Computed values

Formula & Symmetry & System & Functional & Remark & Result \\
\hline
ZnCdPbO$_3$ & #99 & under 3 GPa & r²SCAN & - & D(E) averaged from about 0.4 eV below to about 0.4 eV above E$_F$ 0.044 states/eV per atom \\
Ta3WMo4N4 & P4mm & -0.75% biaxial strain in the (001) plane & GGA-PBE & - & D(E) averaged from about 0.4 eV below to about 0.4 eV above E$_F$ 0.312 states/eV per atom \\
ScMnNi$_2$P$_2$ & #31 & (001) in-plane biaxial strain of +1% & GGA-PBEsol & - & D(E) averaged from about 0.4 eV below to about 0.4 eV above E$_F$ 0.563 states/eV per atom; near-E$_F$ spin polarization 2.10 %; max. atomic spin moment m$_s$ 3.066 μ_B; strain energy per atom 1.836 meV atom⁻¹; average in-plane normal stress (+ tensile, − compressive) 2.291 GPa \\
Mo2VReS8 & Pmm2 & +2.4% biaxial strain in the (010) plane, other dimensions held & LDA & - & D(E) averaged from about 0.4 eV below to about 0.4 eV above E$_F$ 0.369 states/eV per atom \\
ReMo₃S₈ & Pm & under biaxial strain of -0.8% in the (001) plane & PBE+D3(BJ) & - & D(E) averaged from about 0.4 eV below to about 0.4 eV above E$_F$ 0.235 states/eV per atom; strain energy per atom 1.677 meV atom⁻¹; average in-plane normal stress (+ tensile, − compressive) -1.878 GPa \\
NbWSn$_2$S$_8$ & #156 & under 6 GPa & rev-vdW-DF2 & doubtful & D(E) averaged from about 0.4 eV below to about 0.4 eV above E$_F$ 0.271 states/eV per atom \\
ZrTiN2 & P2/m & +2.4% uniaxial strain along [001], other dimensions held & GGA-PBEsol & - & D(E) averaged from about 0.4 eV below to about 0.4 eV above E$_F$ 0.386 states/eV per atom; strain energy per atom 8.803 meV atom⁻¹; uniaxial stress σ (positive in tension) 10.92 GPa \\
ZrMoMnOs & I-4m2 & - & PW91 & - & D(E) averaged from about 0.4 eV below to about 0.4 eV above E$_F$ 0.931 states/eV per atom; max. atomic spin moment m$_s$ 1.445 μ_B \\